tetragonal SrMg2Zn2 (I4/mmm) was studied in DFT-PBEsol, where its formation energy equals -0.16 eV/atom.
Within r²SCAN+rVV10, Cs2AgSbCl6 double perovskite is found to have a formation energy of -1.59 eV/atom.
orthorhombic SrLaSi3 (Cmcm) was studied in DFT-r2SCAN, where its formation energy equals -0.57 eV/atom.
Within r²SCAN+rVV10, tetragonal Ag2BaSiTe4 (I-42m) is found to have a formation energy of -0.61 eV/atom.
rhombohedral YOBr (R-3m) was studied in r²SCAN+D4, where its formation energy equals -3.25 eV/atom.
Within DFT-r2SCAN, monoclinic BaGa2Si2O8 (C2/c) is found to have a formation energy of -2.78 eV/atom.
Within DFT-r2SCAN, RbKCu2H4 (P2/c) is found to have a formation energy of -0.20 eV/atom.
Within DFT-HSE06, tetragonal Cs2KCa2F7 (I4/mmm) is found to have a formation energy of -3.42 eV/atom.